Computed values

crystal  symmetry  case  method  net moment [μB/atom]
tetragonal MnFe5Ga4  P4/mmm, No. 123  -  GGA-PBEsol  0.4
tetragonal Gd2MoO6  I-42m, No. 121  pressurized to 8 GPa  r²SCAN  1.6
rhombohedral CrGaB2O6  R-3, No. 148  ε_[0001] = +1.5%, uniaxial  HSE  0.3
Pd5Ni4  Immm  -  EV93  0.5
cubic CsTlRuF6  F-43m, No. 216  -  r²SCAN  0.2
orthorhombic Fe4Co4PtNi  Amm2, No. 38  pressurized to 15 GPa  r²SCAN  1.9
TaVO4  Pmn21  on the lattice of TaNbO4  r²SCAN  0.3
tetragonal SmSc2O4Cl  P4/mmm, No. 123  -  LDA+U+SOC  0.6